Computed values

Compound, Case, Theory, Remark, Result
a free-standing (001) film of 6 cation layers cut from monoclinic (P21/c) ZrO2, "2×1 cell, bare, doped with 2 Sm for Zr and 1 O vacancy per 54 Å² cell, dopants in the second cation layer", PBEsol on r2SCAN+rVV10 geometries, not checked against measurements; includes a lasting rearrangement of the host, Sm dopant solution energy vs. bixbyite Sm2O3 taken in and monoclinic ZrO2 expelled -0.217 eV per Sm; vacuum-level offset of the doped film minus that of the undoped film (dopant-side face relative to the opposite face) -0.47 eV
a free-standing (101) film of 6 cation layers cut from anatase (I41/amd) TiO2, "2×1 cell, bare, doped with 2 Sm for Ti and 1 O vacancy per 39 Å² cell, dopants in the second cation layer", one-shot HSE06 on r2SCAN+rVV10 orbitals and geometries, not checked against measurements, solution energy (taking up bixbyite Sm2O3 and giving off rutile TiO2) 0.768 eV per Sm
isolated slab with 6 metal-atom layers built from bulk P42/nmc Hf0.5Zr0.5O2 in the (101) orientation, "indexed with a 3.6 × 3.6 × 5.2 Å unit cell, Hf and Zr alternating plane by plane, unpassivated faces, 2 Sm at Hf sites plus 1 vacant O site per 45 Å² cell, dopants in the outermost cation layer", r2SCAN+rVV10, not checked against measurements; the doped film is only metastable, Sm dopant solution energy vs. bixbyite Sm2O3 taken in and monoclinic HfO2 expelled -1.052 eV per Sm; vacuum-level offset of the doped film minus that of the undoped film (dopant-side face relative to the opposite face) -0.20 eV
"m-HfO2 (001) slab in vacuum (P21/c, 6 cation layers)", "2×1 cell, bare, 2 Sm on Hf sites and 1 O vacancy per 53 Å² cell, dopants in the middle layers", one-shot HSE06 on r2SCAN+rVV10 orbitals and geometries, not checked against measurements; the doped film is only metastable, Sm dopant solution energy vs. bixbyite Sm2O3 taken in and monoclinic HfO2 expelled 0.845 eV per Sm